Computed values

formula & space group & case & method & remark & result \\
\hline
V2NiSi2 & C2/m & (001) surface, 22.8 Å film & HSE03 & doubtful: it includes the strain energy of another functional's geometry & surface energy 2.7 J/m^2 \\
Al2SiO5 & Pnnm, orthorhombic & substitutional iron on the aluminum site (Fe_Al) (5-fold site), 1 in 16 & PBEsol & - & net spin magnetization integrated over the cell 5 μ_B; largest on-site spin moment 3.798 μ_B \\
LiNbO3-type ZnPbO3 & - & neutral missing lead atom (v_Pb), 40-atom cell & HSE06 & - & calculated largest energy gap near the Fermi level 0.640 eV; calculated HOMO-LUMO gap 0.000 eV; net spin magnetization integrated over the cell 4 μ_B; largest on-site spin moment 0.725 μ_B \\
(110) FeCo4Pt5 surface & Pmmm, orthorhombic & 8.6 Å film & r2SCAN & - & N(E) within ~0.2 eV of E_F 0.706 states/eV per atom; spin polarization near the Fermi level -51.45 %; largest on-site spin moment 3.479 μ_B \\
V3Cu & Cmmm, orthorhombic & - & r2SCAN & - & mean atomic volume 13 Å³/atom \\
(10-10) Mg4Rh2PtAu surface & R-3m, rhombohedral & 3.8 Å film & BEEF-vdW & doubtful & N(E) within ~0.2 eV of E_F 0.494 states/eV per atom \\
Hf2Ti2S5Se3 & P3m1 & Nb substituting for Hf (site 1 of 2), 1 in 8 & vdW-DF3-opt2 & doubtful: it includes the strain energy of another functional's geometry & ΔE_sub 1.7 eV \\
(110) NbCoNiAl surface & F-43m, cubic & 4.2 Å film & PBEsol+SOC & - & vacuum work function 4.5 eV \\
Sr5Cu2O8 & I4/mmm, tetragonal & - & vdW-DF-cx & - & calculated largest energy gap near the Fermi level 0.431 eV; calculated HOMO-LUMO gap 0.431 eV \\
Mn2FePtNi8 & Cm & - & WC & - & magnetization M 1.2 μB/atom \\
TiPd5Si & P4/mmm & neutral Pd-on-Ti antisite, 28-atom cell & v2-sregTM & - & N(E) within ~0.4 eV of E_F 0.359 states/eV per atom \\
ScGaN2 & C2/m, monoclinic & - & r2SCAN & - & cell length a 10.24 angstrom; lattice parameter b 3.093 angstrom; length of lattice vector c 5.350 angstrom \\
Nb3Mo13 & Amm2, orthorhombic & substitutional manganese on the molybdenum site (Mn_Mo) (site 6 of 7), 1 in 26 & r2SCAN+rVV10 & - & N(E) within ~0.4 eV of E_F 0.546 states/eV per atom \\
VCo3 & Pm-3m, cubic & - & rev-vdW-DF2 & - & N(E) within ~0.4 eV of E_F 1.025 states/eV per atom \\
BeSnSb2 & I-42d & (110) surface, 14.9 Å film & r2SCAN & - & valence band maximum below the vacuum level 4.7 eV \\
La8AsSe4S3 & R-3m, rhombohedral & neutral missing lanthanum atom (v_La) (next to 3 S and 3 Se), 32-atom cell, from the pure elements & HSE06 & doubtful: it includes the strain energy of another functional's geometry & energy of formation 2.3 eV \\
Al8PAs7 & R3, rhombohedral & - & CAM-B3LYP & - & calculated largest energy gap near the Fermi level 3.726 eV; calculated HOMO-LUMO gap 3.726 eV \\
La3Au3Sb4 & I-43d, cubic & - & HSE06 & - & cell length a 10.17 angstrom \\
Sc9Al3N2 & P-3m1 & neutral Sc vacancy (13-fold site), 28-atom cell, from the pure elements & PBEsol & - & energy of formation 2.3 eV \\
MnAu2Ga & Fm-3m & (110) surface, 8.9 Å film & PBEsol & - & surface energy 1.0 J/m^2 \\
(100) K2SnBr4 surface & C2/m, monoclinic & 6.2 Å film & HSEsol & - & calculated band-gap energy 3.5 eV \\
Mg9In2Al & P4/mmm, tetragonal & neutral antisite magnesium on the indium sublattice (Mg_In), 48-atom cell & r2SCAN & - & mean outward NN displacement Δr around the defect 0.012 angstrom; maximum host-atom displacement 0.016 angstrom \\
NiTeO4 & Imma, orthorhombic & neutral missing nickel atom (v_Ni), 24-atom cell & r2SCAN & not the ground state & net spin magnetization integrated over the cell 4 μ_B; largest on-site spin moment 1.665 μ_B \\
WMoCr & P3m1 & (11-20) surface, 4.3 Å film & r2SCAN & - & surface energy 3.2 J/m^2 \\
(010) Sc6Se5S surface & C2/m, monoclinic & 17.1 Å film & r2SCAN-L & - & N(E) within ~0.2 eV of E_F 0.319 states/eV per atom \\
PdGaF6 & P-1 & neutral F vacancy (site 3 of 3), 32-atom cell, from the pure elements & SevenNet-0 (machine-learned potential) & - & energy of formation 2.0 eV \\
diamond cubic Sn & - & substitutional cobalt dopant (Co_Sn), 1 in 32 & PET-OMat-S (machine-learned potential) & - & ΔE_sub 1.7 eV \\
Se18S8I & P1, triclinic & close pair & HSE06+D3(BJ) & - & calculated largest energy gap near the Fermi level 1.901 eV; calculated HOMO-LUMO gap 1.901 eV \\
(001) CrP4 surface & C2/c, monoclinic & 7.9 Å film & HSE06 & doubtful & N(E) within ~0.2 eV of E_F 0.131 states/eV per atom; spin polarization near the Fermi level -20.66 %; largest on-site spin moment 2.472 μ_B \\
Mn2CoPtNi8 & P2/m, monoclinic & - & r2SCAN & - & ΔH_f -0.1 eV/atom \\
Sn5Ge6C & Cm, monoclinic & neutral antisite tin on the germanium sublattice (Sn_Ge) (site 5 of 6), 36-atom cell, from the pure elements & HSE06 & doubtful: it includes the strain energy of another functional's geometry & energy of formation 0.1 eV \\
Ti5Ru & P63/mmc & (10-10) surface, 14.1 Å film & r2SCAN-L & doubtful: it includes the strain energy of another functional's geometry & surface energy 1.7 J/m^2 \\